Computed values

trimethylsilylated α-cristobalite SiO$_2$(101) (2.4 OSiMe3/nm², 2.4 OH/nm²), C atom (in C10H10Ni; bonded to H and 2 C, and to C of the surface) of reacted NiCp2 (turned into C11H13Ni (with CH3 from the slab, on Si)), adsorbed at an areal density of 0.61/nm² / HSE06 ΔSCF on r²SCAN+rVV10 geometries (remark: its lab check passed, but had no case like this; one of several forms of this termination; other products may be lower) / C 1s core ionization energy (relative to the vacuum level of the surface with no adsorbate, calibrated using one experimental peak) 289.57 eV
HfO$_2$($\bar{1}$11) (monoclinic, hydroxylated, 2.3 terminal OH nm⁻² + 2.3 bridging OH nm⁻²), C atom (in C10H24N3W; bonded to N and 3 C; C-N 1.50 Å, C-C 1.53 to 1.54 Å) of the adsorbed product of the step O-H* + W(NtBu)2(NMe2)2 → O-W(NtBu)2(NMe2)* + HNMe2, adsorbed at an areal density of 0.76/nm² / r²SCAN ΔSCF on r²SCAN+rVV10 geometries (remark: its lab check passed, but had no case like this; the product may have lower forms) / C 1s core ionization energy (relative to the vacuum level of the surface with no adsorbate, calibrated using one experimental peak) 290.58 eV
bare diamond(100), with symmetric dimers (2×1), surface C atom (bonded to 3 C, and to Si of the adsorbate; 0.2 Å above the adsorbate-free surface's top heavy atom) beside reacted SiCl4 (split into Cl3Si (on C) and Cl (on C)), coverage 0.99 per nm² / HSE06 ΔSCF on r²SCAN+rVV10 geometries (remark: its lab check passed, but had no case like this; other products may be lower) / C 1s core ionization energy (relative to the vacuum level of the surface with no adsorbate, calibrated using one experimental peak) 290.89 eV / C 1s binding energy shift relative to the substrate peak -0.11 eV
Al$_2$O$_3$ (amorphous, bare surface), C atom (in C2H5S; bonded to 2 H, C and S) of reacted EtSH (split into C2H5S (on Al) and H (on O)), adsorbed at an areal density of 0.90/nm² / r²SCAN ΔSCF on r²SCAN+rVV10 geometries (remark: its lab check passed, but had no case like this; one small patch, and a learned potential made the glass; other products may be lower) / C 1s core ionization energy (relative to the vacuum level of the surface with no adsorbate, calibrated using one experimental peak) 290.34 eV
bare W(110), C atom (bonded to H, 2 C and Mo; C-C 1.45 to 1.48 Å, C-Mo 2.27 Å) of intact adsorbed Mo(C6H6)2, coverage 0.88 per nm² / r²SCAN ΔSCF on r²SCAN+rVV10 geometries (remark: its lab check passed, but had no case like this; partly dissociated, with a bond stretched by over 18%) / C 1s BE (vs. E$_F$, one-point calibration to experiment) 283.66 eV
hydroxylated wurtzite ZnO(0001), with 5.6 bridging OH per nm², C atom (bonded to H and 2 C; one of 3 alike) of intact adsorbed pyridine, coverage 0.92 per nm² / r²SCAN ΔSCF on r²SCAN+rVV10 geometries (remark: the slab has an unscreened polarization field; the slab's own field lowers the top's lines by roughly 0.2 eV against the substrate's; a bond of the surface opens; less sure, as electrons probably drifted into a level that the hole pulls down) / C 1s core ionization energy (relative to the vacuum level of the surface with no adsorbate, calibrated using one experimental peak) 289.50 eV
β-Si$_3$N$_4$(0001) termination carrying 6.0 NH$_2$ + 6.0 NH per nm², C atom (in a molecule with no bond to the surface; bonded to N and 3 C; one of 2 alike) of intact adsorbed W(NtBu)2(NMe2)2, adsorbed at an areal density of 0.67/nm² / PBEsol ΔSCF on r²SCAN+rVV10 geometries (remark: its lab check passed, but had no case like this) / C 1s core ionization energy (relative to the vacuum level of the surface with no adsorbate, calibrated using one experimental peak) 290.30 eV
clean (110) surface of copper, C atom (in C2H5; bonded to 3 H and C) of the adsorbed product of the step ZnEt2 → ZnEt* + Et*, adsorbed at an areal density of 0.93/nm² / RPBE ΔSCF on r²SCAN+rVV10 geometries (remark: its lab check passed, but had no case like this; the product may have lower forms) / C 1s BE (vs. E$_F$, one-point calibration to experiment) 284.23 eV